DFT results

Crystal, Symmetry, System, Method, Remark, ¹⁹F isotropic hyperfine interaction A_iso [MHz], ¹⁹F dipolar hyperfine coupling T (A∥ = A_iso + 2T) [MHz]
HfO2, Pca21, "F on O's site next to a vacancy of O, charge 0, spin 1/2, on the O site with 3 Hf at a mean 2.10 Å and the O site with 4 Hf at a mean 2.18 Å, about C1 symmetry, nucleus: F with 3 Hf at 2.13 to 2.33 Å, part of the defect, 2.33 Å from the atom with the most spin", PBEsol on HSE06 geometries, the electron may be partly the host's own; in a test radical the isotropic part was over 25% off the all-electron value, 150, 19.4